Computed values

a single Ru adatom at an A step (with a square microfacet) of Zn(0001) / r2SCAN+rVV10 (remark: the adatom is metastable, as it's lower once it enters or rearranges the surface; the adatom is partly embedded, or the surface buckles under it; probably depends on the cell's size) / distance to the nearest Zn atom (at the step's foot): 2.33 Å / Bader charge (at the step's foot): -0.48 e / magnitude of its Hirshfeld spin moment (at the step's foot): 0.45 μB
pristine Ru(0001), one impact of a neutral 35 eV Ar atom, θ_i = 0° from the normal, aim point 0.1 Å off the topmost Ru, impact parameter b = 0.10 Å (top Ru) and 1.48 Å (Ru, 2.0 Å deep), T_slab = 0 K / r2SCAN+rVV10 on r2SCAN geometries (remark: not checked against measurements; not converged with the k-mesh; one trajectory, not a mean) / lasting energy change (of the relaxed slab and whatever left it, at rest, over the untouched slab and the free projectile): 2.97 eV
bare Rh(111) surface, Cl atom (bonded to W, and to Rh of the surface; one of 2 alike) of intact adsorbed WCl5, θ = 1.01 nm⁻² / PBEsol ΔSCF on r2SCAN+rVV10 geometries (remark: not checked against measurements; includes a rearrangement of the slab; may be in another magnetic state; at best metastable, as a reacted form is lower) / core-level Cl 2p3/2 binding-energy shift (relative to Cl bonded to H in gaseous HCl, after adding the adsorbate-free surface's work function): -3.43 eV
cleavage of the Sn–O bond of the tin silicate cluster model SnF3-OSi(OH)3 by HF2⁻ in water, 1 M etchant, 3 more waters treated explicitly, bond from the metal to the incoming group forms first / ωB97M-V/SMD//B3LYP-D4 (remark: this method missed its lab check; the change with temperature is unreliable; the metal has fewer neighbors than in many solids, so may react far more easily than its film; the metal may hold too few waters; ωB97M-V's barriers on metals are below measured ones; forms with a further bridge, which can be much lower, were left out) / Gibbs energy barrier at 80 °C (largest rise from the reactants or any minimum reached first): 51.8 kJ/mol / log10 of the Eyring rate per bond in s⁻¹ (80 °C, 1 mol/L of etchant): 5.2
reaction Co(CH2CHCH2)(CO)3* → Co(CO)3* + CH2CHCH2* on Si-terminated CoSi2(111) precovered with 2.7 N(CH3)2 per nm², in-plane cell area 1.49 nm² / harmonic transition-state theory on RPBE//rev-vdW-DF2 (remark: the path may rise further; a lower path may have been missed; only an estimate, as no saddle converged; may be too fast, as any rise to the separated fragments isn't counted) / log10 of the reaction probability per collision from the gas (300 °C, if the layer doesn't block it): -21.5
wurtzite GaN, Fe(Ga)–F(N) center, charge +2, spin 5/2, about Cs symmetry, nucleus: Ga with 4 N at 1.93 to 1.97 Å, 3.1 Å from the atom with the most spin, mean of 2 alike / r2SCAN on HSE06 geometries (remark: the isotropic part lacks core polarization; in a test radical the isotropic part was over 25% off the all-electron value) / isotropic ⁶⁹Ga hyperfine coupling a: 4.93 MHz / axial ⁶⁹Ga hyperfine coupling b (A∥ = a + 2b): 1.27 MHz
a-InGaZnO (In:Ga:Zn = 1:4:1), In atom (bonded to 5 O; 3.35 Å from the defect) at an O vacancy (charge 0; the missing O was bonded to 2 Ga and 1 Zn; nearest metals Ga at 1.6 Å, Zn at 1.7 Å, Ga at 2.2 Å, Ga at 2.6 Å and In at 3.3 Å) / LAK on r2SCAN geometries (remark: such values missed their lab check, which had only other elements; a learned potential made the glass; the sign means little, as η is near 1) / quadrupole coupling C_Q of ¹¹⁵In: 176 MHz
Cu (fcc) sigma-9 (221)[1-10] symmetric tilt boundary containing Y, solute coverage of one atom per 0.77 nm² / DFT (r2SCAN) (remark: only its sign was checked against measurements) / Rice-Wang change in the work of separation per solute atom (negative if embrittling) (solute left where the cleavage finds it): -0.31 eV / change in the work of separation per area (solute left where the cleavage finds it): -0.06 J/m²
vacuum-separated Hf0.5Zr0.5O2 (001) slab containing 6 cation planes and constructed from the non-centrosymmetric orthorhombic structure (space group Pca2_1), polar along c, Hf and Zr alternating plane by plane, 1×2 supercell, 2 OH⁻ added to the positive end and 2 H⁺ added to the negative end of the polarization, 2 La replacing Hf and 1 missing O per 53 Å² cell, dopants placed in the outermost cation layer at the negative end / r2SCAN+rVV10 (remark: not checked against measurements) / mean change on doping in the bond vectors of cation layer 1 (counted from the polarization's positive face): 0.01 Å / mean change on doping in the bond vectors of cation layer 2 (counted from the polarization's positive face): 0.01 Å / mean change on doping in the bond vectors of cation layer 3 (counted from the polarization's positive face): 0.04 Å / mean change on doping in the bond vectors of cation layer 4 (counted from the polarization's positive face): 0.16 Å / mean change on doping in the bond vectors of cation layer 5 (counted from the polarization's positive face): 0.40 Å / mean change on doping in the bond vectors of cation layer 6 (counted from the polarization's positive face): 1.00 Å
amorphous GeSe, reaction Ge-Se + HCl → Ge-Cl + H-Se of one molecule with one Ge-Se bond, at one 2.43 Å bond picked as typical, with the attacked Ge bonded to 2 Se and 1 Ge, and the leaving Se to 2 Ge at an angle of 104° to the bond / PBE0-D3(BJ) on r2SCAN+rVV10 geometries (remark: not checked against measurements; a learned potential made the glass) / energy of the molecule beside the bond before it reacts (relative to the free gas and the empty glass): 0.25 eV
short-circuited TiN(111)/Hf0.5Zr0.5O2(001)/TiN(111) capacitor with a polar Pca2_1 film and Ti-terminated electrodes, 8 cation planes thick, ordered alloy, rock-salt TiN strained to fit the film, abrupt single-domain model, polarization counted from cubic fluorite, with Sc in place of all the outermost cations and 1/2 O removed for each outermost cation at its top interface, polarized away from the top interface, at the interface that the polarization points toward / r2SCAN+rVV10 (remark: not checked against measurements; the film became distorted at an interface; the film reconstructed here) / distance from the film's outermost cations to the electrode's first plane: 2.65 Å / buckling of the electrode's first plane: 0.17 Å / Bader charge of the nearer half of the electrode: 5.91 e/nm² / mean Bader charge of the film's outermost O: -1.41 e / greatest height of the film's O beyond its outermost cations: 1.56 Å
bare Ir(111), loss peak (mostly the Si-H stretch of SiH bonded to Cl and two Ir) in the infrared difference spectrum (after less before, reacting groups only, field normal to the surface, 20 cm-1 line width) of the step SiH2Cl* → SiH2* + Cl* (earlier: SiH2Cl2 dissociates at its bond to Cl), 1.0 nm² cell / r2SCAN+rVV10 (remark: not checked against measurements; one H had left the Si atom beforehand, which the equation doesn't show; the product may have lower forms) / infrared intensity lost (per cell, as that of one line of the same height): 8.3 km/mol
zincite (ZnO), Mn(Zn) defect, q = +1, 4 unpaired e⁻, directional avg., excl. free-carrier scattering / PBEsol (partly with r2SCAN force constants) + T-matrix and Boltzmann transport (remark: the same calculation in r2SCAN missed its lab check on dopants that give free carriers; the defect's scattering is probably a little low; leaves out scattering by the defect's spin or reorientation; from a small supercell, whose images affect the defect strongly; sensitive to a small gap between the defect's levels) / lattice thermal conductivity at 300 K (1e17 defects/cm³): 46.4 W/(m K) / lattice thermal conductivity at 300 K (1e18 defects/cm³): 46.2 W/(m K) / lattice thermal conductivity at 300 K (1e19 defects/cm³): 44.5 W/(m K) / lattice thermal conductivity at 300 K (1e20 defects/cm³): 35.0 W/(m K) / lattice thermal conductivity at 300 K (1e21 defects/cm³): 16.5 W/(m K)
ZrN (Fm-3m), V on Zr's site at the coherent twin boundary through the cations on (111) / RPBE on r2SCAN geometries (remark: not checked against measurements; this method finds another magnetic state) / segregation energy (on the site nearest the fault plane, negative if bound): 0.467 eV / segregation energy (on the lowest site near the fault, negative if bound): 0.027 eV
Ti_Al defect near the interface between amorphous Al2O3 and the amorphous InGaZnO4 beneath it, distance from interface 1 into the amorphous Al2O3: 1.3 Å / HISS (remark: one site in one model; the same calculation in HSE06 missed its lab check) / transition level above valence band of amorphous InGaZnO4 (+1/0): 3.12 eV
SiH3Cl* → SiH2Cl* + H* on Co/Si-terminated CoSi(100) with 2.6 acac per nm², 1.56 nm² cell, acac: acetylacetonate / rev-vdW-DF2 (remark: this method missed its lab check on clean surfaces' barriers; the barrier may be too high, as the path starts above the reactants' lowest state; the clean surface's cell may differ in width) / energy of the transition state less that on the clean surface, both relative to the gas: 1.14 eV